{"compound": "reaction NiCp(NO)(g) + 2 SiH2I2(g) → NiSi(s) + CpH(g) + SiI4(g) + 1/2 H2(g) + 1/2 N2(g) + H2O(g)", "method": "r2SCAN+rVV10//rev-vdW-DF2", "remark": "this method missed its lab check, putting depositions too far uphill", "electronic reaction energy ΔE_r [eV]": -3.73, "reaction free energy at 200 °C with each gas at 1 bar [eV]": -4.05, "reaction free energy at 300 °C with each gas at 1 bar [eV]": -4.15, "reaction free energy at 400 °C with each gas at 1 bar [eV]": -4.25}
{"compound": "the reaction Rh(cod)Cp(g) + 23/2 O3(g) → Rh(s) + 13 CO2(g) + 17/2 H2O(g)", "system": "cod: 1,5-cyclooctadiene", "method": "optB88-vdW//rev-vdW-DF2", "remark": "this method missed its lab check, putting depositions too far uphill", "electronic reaction energy ΔE_r [eV]": -87.56, "reaction free energy at 200 °C with each gas at 1 bar [eV]": -93.28, "reaction free energy at 300 °C with each gas at 1 bar [eV]": -94.58, "reaction free energy at 400 °C with each gas at 1 bar [eV]": -95.85}
{"compound": "reaction Co(iPr-amd)2(g) + 12 H2O2(g) → Co(s) + 12 CO2(g) + 4 HCN(g) + 27 H2(g)", "system": "iPr-amd: N,N'-diisopropylacetamidinate", "method": "r2SCAN+rVV10//rev-vdW-DF2", "remark": "this method missed its lab check, putting depositions too far uphill", "electronic reaction energy ΔE_r [eV]": -17.90, "reaction free energy at 200 °C with each gas at 1 bar [eV]": -41.52, "reaction free energy at 300 °C with each gas at 1 bar [eV]": -45.27, "reaction free energy at 400 °C with each gas at 1 bar [eV]": -49.05}
{"compound": "reaction 29 NiSi(s) + Ni(EtCp)2(g) → 15 Ni2Si(s) + 14 SiC(s) + 9 H2(g)", "method": "optB88-vdW//rev-vdW-DF2", "remark": "this method missed its lab check, putting depositions too far uphill", "electronic reaction energy ΔE_r [eV]": -5.09, "reaction free energy at 200 °C with each gas at 1 bar [eV]": -10.76, "reaction free energy at 300 °C with each gas at 1 bar [eV]": -11.56, "reaction free energy at 400 °C with each gas at 1 bar [eV]": -12.34}
{"compound": "reaction Ni(CO)4(g) → Ni(s) + 2 C(s) + 2 CO2(g)", "method": "RPBE//rev-vdW-DF2", "remark": "this method missed its lab check, putting depositions too far uphill", "electronic reaction energy ΔE_r [eV]": -1.62, "reaction free energy at 200 °C with each gas at 1 bar [eV]": -1.76, "reaction free energy at 300 °C with each gas at 1 bar [eV]": -1.80, "reaction free energy at 400 °C with each gas at 1 bar [eV]": -1.84}
{"compound": "TiI4(g) + 6 SiH2Cl2(g) → TiSi2(s) + 4 SiHCl3(g) + 2 H2(g) + 4 HI(g)", "method": "RPBE//rev-vdW-DF2", "remark": "this method missed its lab check, putting depositions too far uphill", "electronic reaction energy ΔE_r [eV]": 2.79, "reaction free energy at 200 °C with each gas at 1 bar [eV]": 1.15, "reaction free energy at 300 °C with each gas at 1 bar [eV]": 0.86, "reaction free energy at 400 °C with each gas at 1 bar [eV]": 0.57}
{"compound": "reaction 5 TiCpCl3(g) + 24 SiH2Cl2(g) → Ti5Si3(s) + 5 CpH(g) + 21 SiHCl3(g) + 11 H2(g)", "method": "optB88-vdW//rev-vdW-DF2", "remark": "this method missed its lab check, putting depositions too far uphill", "electronic reaction energy ΔE_r [eV]": 6.16, "reaction free energy at 200 °C with each gas at 1 bar [eV]": 2.45, "reaction free energy at 300 °C with each gas at 1 bar [eV]": 1.76, "reaction free energy at 400 °C with each gas at 1 bar [eV]": 1.06}
{"compound": "reaction Ir(hfac)(CO)2(g) + Zn(C2H5)2(g) → Ir(s) + Zn(C2H5)(hfac)(g) + C2H4(g) + 2 CO(g) + 1/2 H2(g)", "system": "hfac: hexafluoroacetylacetonate", "method": "rev-vdW-DF2", "remark": "this method missed its lab check, putting depositions too far uphill", "electronic reaction energy ΔE_r [eV]": 1.21, "reaction free energy at 200 °C with each gas at 1 bar [eV]": -0.75, "reaction free energy at 300 °C with each gas at 1 bar [eV]": -1.11, "reaction free energy at 400 °C with each gas at 1 bar [eV]": -1.47}
{"compound": "reaction Pt(CH3)2(cod)(g) + (CH3)3CNH2(g) → Pt(s) + CH3C(CH2)NH2(g) + 11/2 C2H4(g)", "system": "cod: 1,5-cyclooctadiene", "method": "rev-vdW-DF2", "remark": "this method missed its lab check, putting depositions too far uphill", "electronic reaction energy ΔE_r [eV]": 3.68, "reaction free energy at 200 °C with each gas at 1 bar [eV]": -0.45, "reaction free energy at 300 °C with each gas at 1 bar [eV]": -1.22, "reaction free energy at 400 °C with each gas at 1 bar [eV]": -1.99}
{"compound": "reaction Mo((CH3)3CN)2(N(CH3)2)2(g) + 2 NH3(g) → MoN(s) + 2 CH3C(CH2)CH3(g) + 4 HCN(g) + 8 H2(g) + 1/2 N2(g)", "method": "RPBE//rev-vdW-DF2", "remark": "this method missed its lab check, putting depositions too far uphill", "electronic reaction energy ΔE_r [eV]": 8.34, "reaction free energy at 200 °C with each gas at 1 bar [eV]": -1.26, "reaction free energy at 300 °C with each gas at 1 bar [eV]": -2.83, "reaction free energy at 400 °C with each gas at 1 bar [eV]": -4.41}
{"compound": "reaction NiCp(NO)(g) + 2 Al(CH3)3(g) + H2(g) → NiAl(s) + AlCp(g) + CO(g) + 1/2 N2(g) + 5 CH4(g)", "method": "optB88-vdW//rev-vdW-DF2", "remark": "this method missed its lab check, putting depositions too far uphill", "electronic reaction energy ΔE_r [eV]": -4.09, "reaction free energy at 200 °C with each gas at 1 bar [eV]": -5.67, "reaction free energy at 300 °C with each gas at 1 bar [eV]": -6.02, "reaction free energy at 400 °C with each gas at 1 bar [eV]": -6.35}
{"compound": "Mo(C6H6)2(g) + 4 SiHCl3(g) → MoSi2(s) + 2 C6H6(g) + 2 SiCl4(g) + 4 HCl(g)", "method": "RPBE//rev-vdW-DF2", "remark": "this method missed its lab check, putting depositions too far uphill", "electronic reaction energy ΔE_r [eV]": -0.17}
{"compound": "reaction 8 AlH3(N(CH3)3)(g) + 1/2 [RuCl4]2(g) → RuAl6(s) + 2 AlHCl2(g) + 8 N(CH3)3(g) + 11 H2(g)", "method": "RPBE//rev-vdW-DF2", "remark": "this method missed its lab check, putting depositions too far uphill", "electronic reaction energy ΔE_r [eV]": -8.70, "reaction free energy at 200 °C with each gas at 1 bar [eV]": -16.57, "reaction free energy at 300 °C with each gas at 1 bar [eV]": -18.09, "reaction free energy at 400 °C with each gas at 1 bar [eV]": -19.62}
{"compound": "reaction Mo((CH3)3CN)2Cl2(g) + chd(g) → Mo(s) + C6H6(g) + 2 CH3C(CH2)CH3(g) + H2(g) + N2(g) + 2 HCl(g)", "system": "chd: 1,3-cyclohexadiene", "method": "r2SCAN+rVV10//rev-vdW-DF2", "remark": "this method missed its lab check, putting depositions too far uphill", "electronic reaction energy ΔE_r [eV]": 3.04, "reaction free energy at 200 °C with each gas at 1 bar [eV]": -0.96, "reaction free energy at 300 °C with each gas at 1 bar [eV]": -1.66, "reaction free energy at 400 °C with each gas at 1 bar [eV]": -2.37}
{"compound": "reaction 1/2 [CoCl2]2(g) + 5/6 Si3H8(g) → CoSi2(s) + 1/2 SiCl4(g) + 10/3 H2(g)", "method": "r2SCAN+rVV10//rev-vdW-DF2", "remark": "this method missed its lab check, putting depositions too far uphill", "electronic reaction energy ΔE_r [eV]": -3.64, "reaction free energy at 200 °C with each gas at 1 bar [eV]": -4.61, "reaction free energy at 300 °C with each gas at 1 bar [eV]": -4.79, "reaction free energy at 400 °C with each gas at 1 bar [eV]": -4.97}
{"compound": "reaction Ru(acac)3(g) + 15/2 O2(g) → Ru(s) + 6 CO2(g) + 9 CO(g) + 21/2 H2(g)", "system": "acac: acetylacetonate", "method": "rev-vdW-DF2", "remark": "this method missed its lab check, putting depositions too far uphill", "electronic reaction energy ΔE_r [eV]": -16.78, "reaction free energy at 200 °C with each gas at 1 bar [eV]": -30.32, "reaction free energy at 300 °C with each gas at 1 bar [eV]": -32.64, "reaction free energy at 400 °C with each gas at 1 bar [eV]": -34.96}